Simulation summary

crystal & case & functional & remark & φ (uncoated substrate) [eV] \\
\hline
clean Cu(100) single-crystal surface & ordered monolayer of the phosphonic acid C18H39O3P (R-PO(OH)2 → RPO3* + H2, R = octadecyl), 3.94 molecules per nm², 1 per cell & optB88-vdW on rev-vdW-DF2 geometries & not checked against measurements; noisy by about 0.05 eV & 4.82 \\
clean Mo(110) single-crystal surface & ordered monolayer of the carboxylic acid C19H38O2 (R-COOH → RCOO* + ½ H2, R = octadecyl), 4.09 molecules per nm², 2 per cell & r2SCAN+rVV10 on rev-vdW-DF2 geometries & not checked against measurements & 4.77 \\